Simulation summary

Calculations on the CrNaF6 (101) surface (space group Pnma, orthorhombic) (outermost layer 2 F (out of 3 F), subsurface F, F (out of 3 F) and Cr, from the bulk band edges) with r²SCAN+U yield an electron affinity of 8.23 eV.
With r²SCAN with HSE06 band edges, we obtain for a N-on-O substitution (N_O) in SrVO5SeF (space group Pbca, orthorhombic) (site 8c at 0.23 0.04 0.06) (remark: further charges may be stable) a free-to-bound emission linewidth at 300 K (electron capture in charge state 0) of 0.64 eV.
With HSE06, we obtain for a H interstitial defect (H_i) in chalcopyrite MgSiP2 an ε(1+/1-) − Ev of 1.59 eV and an Ec − ε(1+/1-) of 0.41 eV.
With PBE0, we obtain for a complex of a Zn-on-Al substitution and a Ge-on-Al substitution (Zn_Al–Ge_Al) in α-Al2O3 an association energy (Ge_Al• + Zn_Al• ⇌ (Ge_Al–Zn_Al)••, positive if bound) of -0.36 eV, an association energy (Ge_Al• + Zn_Al× ⇌ (Ge_Al–Zn_Al)•, positive if bound) of 0.10 eV, an association energy (Ge_Al• + Zn_Al′ ⇌ (Ge_Al–Zn_Al)×, positive if bound) of 0.68 eV and an association energy (Ge_Al′ + Zn_Al′ ⇌ (Ge_Al–Zn_Al)′′, positive if bound) of -0.37 eV.
Calculations on a Li-on-Mg substitution (Li_Mg) in MgAg2GeO4 (space group I-4, tetragonal) with r²SCAN with HSE06 band edges (remark: further charges may be stable) yield a no. of unpaired e⁻ (charge 0) of 1 and a no. of unpaired e⁻ (charge -1) of 0.00.
With r²SCAN with HSE06 band edges, we obtain for O vacancy in Na8Ga2O7 (space group P21/c) (site 4e at 0.04 0.65 0.61) (remark: further charges may be stable) a zero-phonon line (ZPL) for electron capture at q = +2 of 2.02 eV, an E_rel (e⁻ capture at q = +2) of 1.17 eV, a mean energy of the phonons coupled to electron capture by a center of charge +2 of 32 meV, a lower bound on the Huang–Rhys factor S for electron capture in charge state +2 of 35.9, a classical nonradiative multiphonon (NMP) barrier for electron capture in charge state +2 of 0.15 eV and an Eem (radiative e⁻ capture, initial charge +2) of 0.85 eV.
Calculations on MgSrSbI (space group R-3m, rhombohedral) with r²SCAN+rVV10 yield an energy cost of exfoliation per unit area (ΔE_exf) of 10.6 meV Å⁻², an exfoliation energy of 25 meV per atom and an ionisation energy of the monolayer of 5.51 eV.
With r²SCAN, we obtain for wurtsalt ZrZnN2 (space group P3m1, trigonal) an average volume per atom of 12.3 Å^3/atom.
Calculations on C on N's site in Mg3BiN (space group Pm-3m) with r²SCAN with HSE06 band edges yield an acceptor ionization energy (0/1-) of 0.06 eV and an Ec − ε(0/1-) of 1.20 eV.
With RPA+ on HSE06's orbitals, we obtain for Co migration by the interstitial mechanism in HfO2 (monoclinic, charge +2, unpaired electrons: 1) (remark: If the spin changes on the way, to 3 unpaired electrons, the barrier in r2SCAN could be as low as 3.10 eV; If the spin changes on the way, to 3 unpaired electrons, the barrier in HSE06 could be as low as 2.89 eV; In earlier runs, with structures that HSE06 relaxed itself, its barrier was 3.42 eV, so r2SCAN's may not suit this or the later methods; this method missed its lab check) a ΔEm ([1 0 1] direction) of 3.68 eV.
Calculations on migration of the Pd_Ni–V_Ni pair in NiSi (space group Pnma, orthorhombic) (orthorhombic) with r²SCAN yield a migration barrier in all three dimensions of 2.58 eV and an energy of the highest-lying transition state in which the impurity atom moves of 1.98 eV.
With DD-RSH-CAM, we obtain for a Sm-on-Bi substitution (Sm_Bi) in BiAgSCl2 (space group Cmcm, orthorhombic) (remark: 4f levels left out) an ε(2+/1+) − Ev of 0.07 eV, an Ec − ε(2+/1+) of 2.45 eV, an ε(1+/0) − Ev of 0.47 eV, a donor ionization energy (1+/0) of 2.05 eV, an ε(0/2-) − Ev of 2.49 eV and an Ec − ε(0/2-) of 0.03 eV.